Q: What does r2SCAN + a Boltzmann size-effect model give for B2 NiAl (space group Pm-3m) ((001) top surface, current in that plane and perpendicular to [100], single crystal with fully diffuse surfaces) (remark: not checked against measurements; its bulk resistivity comes from a calculation that missed its lab check)?
A: The ρ_film (5 nm, 295 K) is 13.5 μΩ·cm, the ρ_film (10 nm, 295 K) is 10.0 μΩ·cm and the ρ_film (20 nm, 295 K) is 7.85 μΩ·cm.

Task: estimate the r2SCAN + a Boltzmann size-effect model result for Os2LuSi2 (space group I4/mmm) ((110)-oriented single crystal, current direction [1-11], completely diffuse boundary scattering at the surfaces) (remark: not checked against measurements; its bulk resistivity comes from a calculation that missed its lab check).
Answer: ρ_film (5 nm, 295 K) 26.5 μΩ·cm, ρ_film (10 nm, 295 K) 22.4 μΩ·cm and ρ_film (20 nm, 295 K) 20.4 μΩ·cm

Task: estimate the RPBE + a Boltzmann size-effect model result for A15 Mo3Ge (no grain boundaries, completely diffuse surface scattering, orientation average) (remark: not checked against measurements; its bulk resistivity comes from a calculation that missed its lab check).
Answer: ρ_film (5 nm, 295 K) 26.0 μΩ·cm, ρ_film (10 nm, 295 K) 21.3 μΩ·cm, ρ_film (20 nm, 295 K) 18.9 μΩ·cm and ρ_film (50 nm, 295 K) 17.6 μΩ·cm

Q: What does r2SCAN + a Boltzmann size-effect model give for MgCu2 (space group Fd-3m) ((110) top surface, current in that plane and perpendicular to [1-10], single crystal with fully diffuse surfaces) (remark: not checked against measurements; its bulk resistivity comes from a calculation that missed its lab check)?
A: The ρ_film (5 nm, 295 K) is 15.6 μΩ·cm, the ρ_film (10 nm, 295 K) is 10.0 μΩ·cm and the ρ_film (20 nm, 295 K) is 7.12 μΩ·cm.

Q: What does r2SCAN + a Boltzmann size-effect model give for ScNiAl2 (space group Cmcm) ((001) single crystal, in-plane transport perpendicular to [100], fully diffuse surface scattering (p = 0)) (remark: not checked against measurements; its bulk resistivity comes from a calculation that missed its lab check)?
A: The ρ_film (5 nm, 295 K) is 29.1 μΩ·cm, the ρ_film (10 nm, 295 K) is 25.3 μΩ·cm and the ρ_film (20 nm, 295 K) is 23.1 μΩ·cm.

Q: What does r2SCAN + a Boltzmann size-effect model give for In3Ni2 (space group P-3m1) ((0001) single crystal, in-plane transport perpendicular to [11-20], fully diffuse surface scattering (p = 0)) (remark: not checked against measurements; its bulk resistivity comes from a calculation that missed its lab check)?
A: The ρ_film (5 nm, 295 K) is 17.2 μΩ·cm, the ρ_film (10 nm, 295 K) is 11.9 μΩ·cm and the ρ_film (20 nm, 295 K) is 9.02 μΩ·cm.

Q: What does r2SCAN + a Boltzmann size-effect model give for V3B2 (space group P4/mbm) ((100) single crystal, in-plane transport perpendicular to [001], fully diffuse surface scattering (p = 0)) (remark: not checked against measurements; its bulk resistivity comes from a calculation that missed its lab check)?
A: The ρ_film (5 nm, 295 K) is 27.9 μΩ·cm, the ρ_film (10 nm, 295 K) is 20.3 μΩ·cm and the ρ_film (20 nm, 295 K) is 16.0 μΩ·cm.

Task: estimate the r2SCAN + a Boltzmann size-effect model result for D022 TaNi3 (space group I4/mmm) ((111) top surface, current in that plane and perpendicular to [1-10], single crystal with fully diffuse surfaces) (remark: not checked against measurements; its bulk resistivity comes from a calculation that missed its lab check).
Answer: ρ_film (5 nm, 295 K) 25.7 μΩ·cm, ρ_film (10 nm, 295 K) 18.6 μΩ·cm and ρ_film (20 nm, 295 K) 14.7 μΩ·cm

Task: estimate the r2SCAN + a Boltzmann size-effect model result for fluorite-type Ga2Au ((110)-oriented single crystal, current direction [1-10], completely diffuse boundary scattering at the surfaces) (remark: not checked against measurements; its bulk resistivity comes from a calculation that missed its lab check).
Answer: ρ_film (5 nm, 295 K) 19.7 μΩ·cm, ρ_film (10 nm, 295 K) 15.1 μΩ·cm and ρ_film (20 nm, 295 K) 12.6 μΩ·cm

Task: estimate the PBEsol + a Boltzmann size-effect model result for AlPdLu (space group P-62m) ((11-20) single crystal, in-plane transport perpendicular to [0001], fully diffuse surface scattering (p = 0)) (remark: not checked against measurements; its bulk resistivity comes from a calculation that missed its lab check; the lattice has imaginary phonons at 295 K in one or more functionals).
Answer: ρ_film (5 nm, 295 K) 58.9 μΩ·cm, ρ_film (10 nm, 295 K) 48.5 μΩ·cm and ρ_film (20 nm, 295 K) 43.3 μΩ·cm

Q: What does r2SCAN + a Boltzmann size-effect model give for Cu2LiGe (space group Fm-3m) (no grain boundaries, completely diffuse surface scattering, orientation average) (remark: not checked against measurements; its bulk resistivity comes from a calculation that missed its lab check)?
A: The ρ_film (5 nm, 295 K) is 15.8 μΩ·cm, the ρ_film (10 nm, 295 K) is 11.6 μΩ·cm, the ρ_film (20 nm, 295 K) is 9.34 μΩ·cm and the ρ_film (50 nm, 295 K) is 7.91 μΩ·cm.

Q: What does r2SCAN + a Boltzmann size-effect model give for Re3N (space group P-6m2) ((11-20) top surface, current in that plane and perpendicular to [1-100], single crystal with fully diffuse surfaces) (remark: not checked against measurements; its bulk resistivity comes from a calculation that missed its lab check)?
A: The ρ_film (5 nm, 295 K) is 13.7 μΩ·cm, the ρ_film (10 nm, 295 K) is 12.2 μΩ·cm and the ρ_film (20 nm, 295 K) is 11.5 μΩ·cm.

Task: estimate the r2SCAN + a Boltzmann size-effect model result for D022 titanium trialuminide ((100) surface orientation, [010] transport direction, no grain boundaries, purely diffuse surface scattering, D0_22-ordered tetragonal phase) (remark: not checked against measurements; its bulk resistivity comes from a calculation that missed its lab check).
Answer: ρ_film (5 nm, 295 K) 28.3 μΩ·cm, ρ_film (10 nm, 295 K) 19.3 μΩ·cm and ρ_film (20 nm, 295 K) 14.2 μΩ·cm

Task: estimate the r2SCAN + a Boltzmann size-effect model result for InIrLi2 (space group F-43m) ((110) single crystal, in-plane transport perpendicular to [1-10], fully diffuse surface scattering (p = 0)) (remark: not checked against measurements; its bulk resistivity comes from a calculation that missed its lab check).
Answer: ρ_film (5 nm, 295 K) 18.6 μΩ·cm, ρ_film (10 nm, 295 K) 13.6 μΩ·cm and ρ_film (20 nm, 295 K) 10.7 μΩ·cm

Task: estimate the r2SCAN + a Boltzmann size-effect model result for L12 AgPt3 ((110)-oriented single crystal, current direction [001], completely diffuse boundary scattering at the surfaces) (remark: not checked against measurements; its bulk resistivity comes from a calculation that missed its lab check).
Answer: ρ_film (5 nm, 295 K) 19.1 μΩ·cm, ρ_film (10 nm, 295 K) 14.3 μΩ·cm and ρ_film (20 nm, 295 K) 11.6 μΩ·cm

Q: What does r2SCAN + a Boltzmann size-effect model give for ReAl6 (space group Cmcm) ((111) single crystal, in-plane transport perpendicular to [1-10], fully diffuse surface scattering (p = 0)) (remark: not checked against measurements; its bulk resistivity comes from a calculation that missed its lab check)?
A: The ρ_film (5 nm, 295 K) is 73.5 μΩ·cm, the ρ_film (10 nm, 295 K) is 59.4 μΩ·cm and the ρ_film (20 nm, 295 K) is 52.1 μΩ·cm.